Calculated properties

- Ga2S2Te (I4_1md), -1% (110) biaxial strain: GLLB-SC calculated smallest direct gap 3.566 eV
- Lu6TeO12 (R-3): DD-RSH-CAM calculated smallest direct gap 6.056 eV
- Zn8SeTe7 (Pmm2), +2.4% shear, axes [100] and [001]: HSE06 calculated smallest direct gap 1.926 eV, median energy of the optical transitions 5.433 eV
- K4InBrCl4 (Cm), +2.4% biaxial strain in the (001) plane: HSE06 calculated smallest direct gap 4.105 eV
- MgS (P6_3mc), initially P63mc: SCAN0 calculated smallest direct gap 5.675 eV
- Bi2WO6 (Aea2), +2% biaxial strain in the (100) plane: HSE06 calculated smallest direct gap 3.753 eV, energy relative to the unstrained cell 3.834 meV/atom, mean in-plane stress, positive in tension 2.163 GPa
- Hf3TiO8 (Cmmm), keeping the Hf3ZrO8 lattice: HSE06 calculated smallest direct gap 3.139 eV
- C2H4N4 (P2_1/c): HSEsol calculated smallest direct gap 6.101 eV